Calculated properties

| crystal | symmetry | functional | result | measured |
|---|---|---|---|---|
| tetragonal InRbTe₂ | I4/mcm | r2SCAN+rVV10 shifted to the HSE06 gap | refractive index at 589 nm (across c) 2.75; refractive index at 589 nm (along c) 3.09 | - |
| monoclinic IrLi₄O₆Tc | C2 | r2SCAN shifted to the HSE06 gap | refractive index at 589 nm (nearly perpendicular to the ab plane) 2.23; refractive index at 589 nm (at 3° from a) 2.57; refractive index at 589 nm (along b) 3.50 | - |
| rhombohedral tristrontium tungstate (Sr₃WO₆) | R3̄ | r2SCAN shifted to the HSE06 gap | refractive index at 589 nm (across c) 1.98; refractive index at 589 nm (along c) 1.95 | - |
| trigonal Cl₆NpTl | P3̄1c | r2SCAN+rVV10 shifted to the HSE06 gap | refractive index at 589 nm (across c) 2.18; refractive index at 589 nm (along c) 2.21 | - |
| orthorhombic C₇H₃N₃O₄ | Pbcn | r2SCAN+rVV10 shifted to the HSE06 gap | refractive index at 589 nm (along a) 2.08; refractive index at 589 nm (along b) 2.23; refractive index at 589 nm (along c) 1.60 | - |
| monoclinic Nb₂Se₉ | C2/c | r2SCAN+rVV10 shifted to the HSE06 gap | refractive index at 589 nm (along b) 3.08; refractive index at 589 nm (nearly perpendicular to the bc plane) 3.30; refractive index at 589 nm (at 4° from c) 4.63 | - |
| monoclinic Au₂O₄Y | C2/c | r2SCAN shifted to the HSE06 gap | refractive index at 589 nm (at 21° from c) 2.64; refractive index at 589 nm (along b) 3.21; refractive index at 589 nm (at 64° from a) 3.86 | - |
| triclinic CrPm₆S₁₄Si₂ | P1 | r2SCAN shifted to the HSE06 gap | refractive index at 589 nm (at 45° from a) 2.60; refractive index at 589 nm (at 25° from b) 2.66; refractive index at 589 nm (at 46° from a) 2.71 | - |
| monoclinic C₆H₆N₂O₄S | P2₁ | r2SCAN+rVV10 shifted to the HSE06 gap | refractive index at 589 nm (at 28° from c) 1.53; refractive index at 589 nm (along b) 1.94; refractive index at 589 nm (at 47° from a) 1.96 | - |
| orthorhombic AlCuSTe | I2₁2₁2₁ | r2SCAN shifted to the HSE06 gap | refractive index at 589 nm (along a) 2.85; refractive index at 589 nm (along b) 2.85; refractive index at 589 nm (along c) 2.95 | - |
| YAl2B28 | P1 | r2SCAN shifted to the HSE06 gap | refractive index at 589 nm (at 40° from a) 2.96; refractive index at 589 nm (at 24° from c) 3.15; refractive index at 589 nm (at 12° from b) 3.45 | - |
| Eu2GdSbO6 | I4/m | r2SCAN shifted to the HSE06 gap | refractive index at 589 nm (across c) 2.07; refractive index at 589 nm (along c) 2.11 | - |
| triclinic Li₆O₇Pb₂ | P1̄ | r2SCAN shifted to the HSE06 gap | refractive index at 589 nm (at 15° from c) 1.97; refractive index at 589 nm (at 24° from a) 2.04; refractive index at 589 nm (at 26° from b) 2.09 | - |
| SrMgSbI | R-3m | r2SCAN+rVV10 shifted to the HSE06 gap | refractive index at 589 nm (across c) 2.79; refractive index at 589 nm (along c) 2.68 | - |
| hexagonal barium fluoride (BaF₂) | P6̄2m | r2SCAN shifted to the HSE06 gap | refractive index at 589 nm (across c) 1.57; refractive index at 589 nm (along c) 1.56 | BaF2 (Fm-3m): refractive index 1.46 (infrared optical material); BaF2 (phase not stated): refractive index 1.4741 (cubic) |
| monoclinic Br₆CuIrTl | C2 | r2SCAN+rVV10 shifted to the HSE06 gap | refractive index at 589 nm (at 22° from a) 1.87; refractive index at 589 nm (along b) 1.96; refractive index at 589 nm (at 20° from c) 2.12 | - |
| Ba2CeZnS5 | Cmc21 | r2SCAN+rVV10 shifted to the HSE06 gap | refractive index at 589 nm (along a) 2.62; refractive index at 589 nm (along b) 2.65; refractive index at 589 nm (along c) 2.45 | - |
| monoclinic CsP₄Rb₄ | C2/m | r2SCAN+rVV10 shifted to the HSE06 gap | refractive index at 589 nm (perpendicular to the ab plane) 2.04; refractive index at 589 nm (nearly perpendicular to the ac plane) 2.13; refractive index at 589 nm (at 5° from a) 2.39 | - |
| trigonal O₆SrWZr | P3̄1c | r2SCAN shifted to the HSE06 gap | refractive index at 589 nm (across c) 2.08; refractive index at 589 nm (along c) 1.96 | - |
| Tl2SrPbO6 | R3 | r2SCAN shifted to the HSE06 gap | refractive index at 589 nm (across c) 2.68; refractive index at 589 nm (along c) 2.55 | - |
| triclinic As₂InKO₇ | P1̄ | r2SCAN shifted to the HSE06 gap | refractive index at 589 nm (at 55° from a) 1.70; refractive index at 589 nm (at 30° from b) 1.70; refractive index at 589 nm (at 33° from c) 1.71 | - |
| trigonal Br₆CsNiRu | P312 | r2SCAN+U+rVV10 shifted to the HSE06 gap | refractive index at 589 nm (across c) 2.17; refractive index at 589 nm (along c) 1.97 | - |
| monoclinic Br₂F₄K₂Tc | C2/m | r2SCAN shifted to the HSE06 gap | refractive index at 589 nm (at 22° from c) 1.61; refractive index at 589 nm (along b) 1.64; refractive index at 589 nm (at 20° from a) 1.91 | - |
| trigonal AgBr₆Hg₂Pa | P3̄m1 | r2SCAN+rVV10 shifted to the HSE06 gap | refractive index at 589 nm (across c) 2.36; refractive index at 589 nm (along c) 2.43 | - |